First-principles data

WC predicts that TiNi4Pt5 in P4/mmm, tetragonal has an average DOS within approximately ±0.2 eV of the Fermi level of 1.442 states/eV per atom, a spin polarisation in the vicinity of the Fermi level of -28.46 % and a max. atomic spin moment ms of 0.617 μ_B. PBEsol gives Fe3CoS6 in R-3 an average DOS within approximately ±0.2 eV of the Fermi level of 0.973 states/eV per atom, a spin polarisation in the vicinity of the Fermi level of -47.42 % and a max. atomic spin moment ms of 0.810 μ_B. LDA predicts that Hf5Ag3 in P4/mmm, tetragonal has an average DOS within approximately ±0.2 eV of the Fermi level of 0.651 states/eV per atom. r²SCAN predicts that BaSrCaFeO6 in F-43m, cubic has an average DOS within approximately ±0.2 eV of the Fermi level of 0.366 states/eV per atom, a spin polarisation in the vicinity of the Fermi level of -99.90 % and a max. atomic spin moment ms of 2.396 μ_B. r2SCAN+SOC predicts that Pd5Cu3 in P4/mmm has an average DOS within approximately ±0.2 eV of the Fermi level of 0.915 states/eV per atom. HSE06 gives ordered Mg0.5Cd0.5CoNiIn in P-4m2, tetragonal (at 6 GPa) an average DOS within approximately ±0.2 eV of the Fermi level of 0.294 states/eV per atom, a spin polarisation in the vicinity of the Fermi level of -12.64 % and a max. atomic spin moment ms of 1.784 μ_B. MS-B86bl predicts that Sr2TaO4 in I4/mmm, tetragonal (-1.5% uniaxial strain along [100]) has an average DOS within approximately ±0.2 eV of the Fermi level of 0.379 states/eV per atom, an elastic strain energy of 2.962 meV atom⁻¹ and a uniaxial stress (tension positive) of -3.937 GPa. EV93 predicts that TiTa2Nb4 in C2/m, monoclinic has an average DOS within approximately ±0.2 eV of the Fermi level of 1.434 states/eV per atom. WC gives NiZn2Al in P63/mmc (on the lattice of PtZn2Al) an average DOS within approximately ±0.2 eV of the Fermi level of 0.278 states/eV per atom. LDA predicts that TiTa5Ge3 in R3, rhombohedral (-0.8% biaxial strain in the (0001) plane) has an average DOS within approximately ±0.2 eV of the Fermi level of 0.472 states/eV per atom. HSEsol predicts that Fe6Ga2Al in C2/m, monoclinic has an average DOS within approximately ±0.2 eV of the Fermi level of 0.229 states/eV per atom, a spin polarisation in the vicinity of the Fermi level of -17.75 % and a max. atomic spin moment ms of 2.910 μ_B. PBEsol gives La3Pt3InGaSn in Pm, monoclinic (-3% biaxial strain in the (100) plane) an average DOS within approximately ±0.2 eV of the Fermi level of 0.575 states/eV per atom, an elastic strain energy of 22.06 meV atom⁻¹ and an average of the two in-plane principal stresses (tension taken as positive) of -5.473 GPa.